Calculated properties

At the r²SCAN level, Co₂Ni₃ in I4/mmm shows an interband ε_2 at 3 eV of 13 and an interband ε_2 at 5 eV of 4.0. According to r²SCAN, Rh₃As₂ in P-4m2 has an interband ε_2 at 0.5 eV of 52, an interband ε_2 at 0.75 eV of 36, an interband ε_2 at 1 eV of 19, an interband ε_2 at 1.25 eV of 18, an interband ε_2 at 1.5 eV of 20 and an interband ε_2 at 2 eV of 25. According to r²SCAN, Ni₃Ga₂Al in P-3m1 has an interband ε_2 at 0.5 eV of 3.7, an interband ε_2 at 0.75 eV of 1.4, an interband ε_2 at 1 eV of 1.4, an interband ε_2 at 1.25 eV of 3.3, an interband ε_2 at 1.5 eV of 4.2 and an interband ε_2 at 2 eV of 6.7. At the r²SCAN level, Nb₂Cr₃Si in R-3m shows an interband ε_2 at 3 eV of 21 and an interband ε_2 at 5 eV of 12.